DFT results

EuZn (Pm-3m) | r2SCAN | colour parameter L* 74 | CIELAB a* (+ red, − green) 4 | b* coordinate in CIELAB colour space -1 | C*ab 4
TaMo5 (Cmmm) | r2SCAN | colour parameter L* 81 | CIELAB a* (+ red, − green) 1 | b* coordinate in CIELAB colour space -1 | C*ab 2
LaYAg2As4 (P4mm) | r2SCAN | colour parameter L* 71 | CIELAB a* (+ red, − green) 1 | b* coordinate in CIELAB colour space 2 | C*ab 2
Ca2MgAg4Al3 (P-4m2) | r2SCAN | colour parameter L* 90 | CIELAB a* (+ red, − green) -3 | b* coordinate in CIELAB colour space 10 | C*ab 10
ZrCuZn2 (F-43m) | r2SCAN | colour parameter L* 74 | CIELAB a* (+ red, − green) 6 | b* coordinate in CIELAB colour space 5 | C*ab 8
ordered Ba0.5Ca0.5Cu (Amm2) | r2SCAN | colour parameter L* 81 | CIELAB a* (+ red, − green) 0.00 | b* coordinate in CIELAB colour space 15 | C*ab 15
Ca3Ir2Zn9 (Immm) | r2SCAN | colour parameter L* 83 | CIELAB a* (+ red, − green) -1 | b* coordinate in CIELAB colour space 6 | C*ab 6
YPd4Cu3 (P4/mmm) | r2SCAN | colour parameter L* 80 | CIELAB a* (+ red, − green) -1 | b* coordinate in CIELAB colour space 1 | C*ab 1
Ba2Au5Ga2 (P4/mmm) | r2SCAN | colour parameter L* 73 | CIELAB a* (+ red, − green) 4 | b* coordinate in CIELAB colour space -1 | C*ab 4
Ca4Au5Zn2 (P2/m) | r2SCAN | colour parameter L* 80 | CIELAB a* (+ red, − green) 1 | b* coordinate in CIELAB colour space 0.00 | C*ab 2
Y2ScGe2 (P4/mbm) | r2SCAN | colour parameter L* 73 | CIELAB a* (+ red, − green) -1 | b* coordinate in CIELAB colour space 1 | C*ab 2
BaPdSnSb (Cmcm) | r2SCAN+rVV10 | colour parameter L* 77 | CIELAB a* (+ red, − green) 1 | b* coordinate in CIELAB colour space 8 | C*ab 8
MnNiRhIn (F-43m) | r2SCAN | colour parameter L* 75 | CIELAB a* (+ red, − green) 1 | b* coordinate in CIELAB colour space 5 | C*ab 5
AgZn4Ga (C2/c) | r2SCAN | colour parameter L* 92 | CIELAB a* (+ red, − green) 0.00 | b* coordinate in CIELAB colour space -1 | C*ab 1
LaY6Se8 (Fm-3m) | r2SCAN+rVV10 | colour parameter L* 40 | CIELAB a* (+ red, − green) 29 | b* coordinate in CIELAB colour space -1 | C*ab 29
Y3Mg3IrZn2 (P-62m) | r2SCAN | colour parameter L* 80 | CIELAB a* (+ red, − green) -3 | b* coordinate in CIELAB colour space 13 | C*ab 13